{"formula": "monoclinic ordered Ga0.125Al0.875N", "sg": "Cm", "case": "point defect Ta_i, alloy with ordered site occupancies", "xc": "DD-RSH-CAM", "remark": "a lower state may be missing; this method missed its lab check on levels", "300 K emission peak width (FWHM) for capture of a VBM hole by the +2 charge state [eV]": 0.58}
{"formula": "4H-SiC", "sg": "P63mc", "case": "interstitial B", "xc": "DD-RSH-CAM", "remark": "a lower state may be missing; this method missed its lab check on levels", "PL FWHM (300 K, electron capture, initial charge +2) [eV]": 0.45}
{"formula": "β-Si3N4", "sg": "P63/m", "case": "interstitial Au", "xc": "DD-RSH-CAM", "remark": "a lower state may be missing; a charge may not be stable; this method missed its lab check on levels", "300 K emission peak width (FWHM) for capture of a VBM hole by the 0 charge state [eV]": 0.63}
{"formula": "cubic diamond (C)", "case": "point defect Rh_C", "xc": "HSE06 hybrid DFT", "300 K emission peak width (FWHM) for capture of a VBM hole by the 0 charge state [eV]": 0.42}